At the HSE06 hybrid DFT level, TiO2 (Fd-3m) shows a computed min. direct gap of 3.33 eV. Experimentally, TiO2 (anatase, I41/amd) has a smallest direct gap of 3.5 eV.
At the r2SCAN+rVV10 level, AuCrTeSe (R3m) shows a volume per atom of 24.8 Å³ per atom.